Formula, Symmetry, Case, Functional, Remark, a_iso(²⁷Al) [MHz], ²⁷Al dipolar hyperfine coupling b (A∥ = a_iso + 2b) [MHz]
α-Al2O3, "R-3c, No. 167", "Ag atom occupying an Al lattice site (Ag(Al)), charge 0, spin 1, about C3 symmetry, nucleus: Al with 6 O at 1.82 to 1.99 Å, 3.25 Å from the atom with the most spin, mean of 3 alike", r²SCAN on HSE06 geometries, the isotropic part lacks core polarization, -2.82, 0.37
wurtzite AlN, "P63mc, No. 186", "Y atom occupying an Al lattice site next to a Sc atom occupying an Al lattice site (Y(Al)–Sc(Al)), charge -1, spin 1/2, about C1 symmetry, nucleus: Al with 4 N at 1.85 to 1.90 Å, 5.4 Å from the atom with the most spin", HSE06, "rough, as it's sensitive to the k-mesh; the isotropic part lacks core polarization", 16.2, 0.60